Simulation summary

Formula; Symmetry; Functional; Remark; Result; experiment
KSnSb; No. 156; r2SCAN+rVV10; -; "hole effective mass in the heaviest direction 1.20 m0; VB1–VB2 splitting at the VBM 0.73 eV; minimum CB to CB+1 separation ΔE_min around the CBM 1.44 eV; smallest energy separation to the next band among states near the valence band maximum 0.59 eV; max(⟨m_e*⟩, ⟨m_h*⟩) 0.33 m0; contrast in directionality between electrons and holes 16.1"; -
CuHf2Se4Br; P-3m1; a calculation of effective masses (r2SCAN on HSE06+D3's structure, without spin-orbit coupling); -; "hole effective mass in the heaviest direction 9.67 m0; VB1–VB2 splitting at the VBM 0.07 eV; minimum CB to CB+1 separation ΔE_min around the CBM 0.04 eV; smallest energy separation to the next band among states near the valence band maximum 0.00 eV"; -
Tl4SeCl2; No. 9; r2SCAN+rVV10; -; "hole effective mass in the heaviest direction 4.73 m0; VB1–VB2 splitting at the VBM 0.47 eV; minimum CB to CB+1 separation ΔE_min around the CBM 0.70 eV; smallest energy separation to the next band among states near the valence band maximum 0.25 eV; max(⟨m_e*⟩, ⟨m_h*⟩) 0.72 m0"; -
CaGaBr3; No. 161; r2SCAN; -; "hole effective mass in the heaviest direction 3.49 m0; density of states effective mass of holes m_dh 1.76 m0; VB1–VB2 splitting at the VBM 0.73 eV; smallest energy separation to the next band among states near the valence band maximum 0.42 eV"; -
TlCrSn2Se6; C2/m; r2SCAN+rVV10; -; "hole effective mass in the heaviest direction 1.38 m0; density of states effective mass of holes m_dh 0.62 m0; VB1–VB2 splitting at the VBM 0.50 eV; smallest energy separation to the next band among states near the valence band maximum 0.40 eV"; -
LiLuPdSn; No. 216; r2SCAN+rVV10; -; "hole effective mass in the heaviest direction 0.24 m0; VB1–VB2 splitting at the VBM 1.08 eV; minimum CB to CB+1 separation ΔE_min around the CBM 1.22 eV; smallest energy separation to the next band among states near the valence band maximum 0.43 eV; electron Fermi surface complexity factor 15.6"; -
cubic perovskite cesium tin chloride; -; r2SCAN+rVV10; -; "hole effective mass in the heaviest direction 0.09 m0; VB1–VB2 splitting at the VBM 3.00 eV; minimum CB to CB+1 separation ΔE_min around the CBM 0.00 eV; smallest energy separation to the next band among states near the valence band maximum 3.00 eV; largest effective mass of either carrier type along any direction 0.33 m0"; -
K2Cu2SnTe4; No. 42; r2SCAN+rVV10; -; "hole effective mass in the heaviest direction 1.97 m0; VB1–VB2 splitting at the VBM 0.57 eV; minimum CB to CB+1 separation ΔE_min around the CBM 2.01 eV; smallest energy separation to the next band among states near the valence band maximum 0.10 eV; electron Fermi surface complexity factor 0.9"; -
Li10AuN3; No. 47; r2SCAN+rVV10; -; "hole effective mass in the heaviest direction 3.04 m0; VB1–VB2 splitting at the VBM 0.14 eV; minimum CB to CB+1 separation ΔE_min around the CBM 0.91 eV; smallest energy separation to the next band among states near the valence band maximum 0.00 eV; max(⟨m_e*⟩, ⟨m_h*⟩) 1.24 m0; contrast in directionality between electrons and holes 42.1"; -
cubic perovskite cesium tin bromide; -; r2SCAN+rVV10; -; "hole effective mass in the heaviest direction 0.05 m0; VB1–VB2 splitting at the VBM 3.00 eV; minimum CB to CB+1 separation ΔE_min around the CBM 0.00 eV; smallest energy separation to the next band among states near the valence band maximum 3.00 eV; max(⟨m_e*⟩, ⟨m_h*⟩) 0.27 m0"; -
2H-CdI2; P-3m1; r2SCAN; -; "hole effective mass in the heaviest direction 2.03 m0; VB1–VB2 splitting at the VBM 0.23 eV; minimum CB to CB+1 separation ΔE_min around the CBM 2.58 eV; smallest energy separation to the next band among states near the valence band maximum 0.00 eV; average in-plane electron effective mass (r2SCAN) 0.44 m0"; -
MgZn2TeO6; No. 146; r2SCAN; -; "hole effective mass in the heaviest direction 5.96 m0; VB1–VB2 splitting at the VBM 0.03 eV; minimum CB to CB+1 separation ΔE_min around the CBM 3.73 eV; smallest energy separation to the next band among states near the valence band maximum 0.00 eV; absolute CBM offset between spin channels 0.00 eV; energy separation between the VBM and the opposite-spin valence band edge 0.00 eV"; -
tetragonal RbCrF3 perovskite; -; r2SCAN+rVV10; -; "hole effective mass in the heaviest direction 17.75 m0; VB1–VB2 splitting at the VBM 0.44 eV; minimum CB to CB+1 separation ΔE_min around the CBM 0.00 eV; smallest energy separation to the next band among states near the valence band maximum 0.00 eV"; -
InSn2Cl5; No. 140; r2SCAN; -; "hole effective mass in the heaviest direction 4.53 m0; density of states effective mass of holes m_dh 6.82 m0; VB1–VB2 splitting at the VBM 0.10 eV; smallest energy separation to the next band among states near the valence band maximum 0.00 eV; ratio of the larger to the smaller of the average electron and hole effective masses 3.35; max(⟨m_e*⟩, ⟨m_h*⟩) 2.17 m0"; -
LiYPdSn; No. 216; r2SCAN+rVV10; -; "hole effective mass in the heaviest direction 0.26 m0; VB1–VB2 splitting at the VBM 0.95 eV; minimum CB to CB+1 separation ΔE_min around the CBM 1.91 eV; smallest energy separation to the next band among states near the valence band maximum 0.33 eV; electron Fermi surface complexity factor 15.7"; -
Ca3SnS4; R3m; r2SCAN+rVV10; -; "hole effective mass in the heaviest direction 0.05 m0; minimum CB to CB+1 separation ΔE_min around the CBM 0.00 eV; absolute CBM offset between spin channels 0.00 eV; energy separation between the VBM and the opposite-spin valence band edge 0.00 eV; largest effective mass of either carrier type along any direction 0.29 m0"; -
Ba2MnS3; Pnma; r2SCAN+rVV10; -; "hole effective mass in the heaviest direction 20.45 m0; VB1–VB2 splitting at the VBM 0.15 eV; minimum CB to CB+1 separation ΔE_min around the CBM 0.13 eV; smallest energy separation to the next band among states near the valence band maximum 0.00 eV; absolute CBM offset between spin channels 0.00 eV; energy separation between the VBM and the opposite-spin valence band edge 0.00 eV"; -
Ga3AsS3; No. 38; r2SCAN; -; "hole effective mass in the heaviest direction 44.66 m0; VB1–VB2 splitting at the VBM 0.26 eV; minimum CB to CB+1 separation ΔE_min around the CBM 0.09 eV; smallest energy separation to the next band among states near the valence band maximum 0.26 eV; max(⟨m_e*⟩, ⟨m_h*⟩) 1.23 m0"; -
cotunnite-type PbBr2; Pnma; r2SCAN; -; "hole effective mass in the heaviest direction 3.11 m0; VB1–VB2 splitting at the VBM 0.08 eV; minimum CB to CB+1 separation ΔE_min around the CBM 0.00 eV; smallest energy separation to the next band among states near the valence band maximum 0.00 eV; mean m* of the heavier charge carrier (r²SCAN) 1.85 m0; r2SCAN ratio of the larger to the smaller of the average electron and hole effective masses 2.38"; -
ordered In0.5Ga0.5Se; No. 160; r2SCAN+rVV10; -; "hole effective mass in the heaviest direction 1.67 m0; VB1–VB2 splitting at the VBM 0.97 eV; minimum CB to CB+1 separation ΔE_min around the CBM 1.80 eV; smallest energy separation to the next band among states near the valence band maximum 0.88 eV; max(⟨m_e*⟩, ⟨m_h*⟩) 0.33 m0"; -
tetragonal Sr2MgTeO6; -; r2SCAN; -; "hole effective mass in the heaviest direction 2.82 m0; VB1–VB2 splitting at the VBM 0.00 eV; minimum CB to CB+1 separation ΔE_min around the CBM 2.62 eV; smallest energy separation to the next band among states near the valence band maximum 0.00 eV"; -
Ag2IrNbS4; No. 160; r2SCAN+rVV10; or more; hole effective mass in the heaviest direction 50 m0; -
KMn2AsSe; No. 107; r2SCAN; -; "hole effective mass in the heaviest direction 46.04 m0; VB1–VB2 splitting at the VBM 0.81 eV; minimum CB to CB+1 separation ΔE_min around the CBM 0.06 eV; smallest energy separation to the next band among states near the valence band maximum 0.43 eV"; -
α-GeTe; R3m; r2SCAN+rVV10; -; "hole effective mass in the heaviest direction 0.21 m0; VB1–VB2 splitting at the VBM 1.61 eV; minimum CB to CB+1 separation ΔE_min around the CBM 0.23 eV; smallest energy separation to the next band among states near the valence band maximum 1.48 eV; valence-band complexity factor 11.4"; hole mass 0.3 m_e (2e+20 carriers per cm³, density-of-states)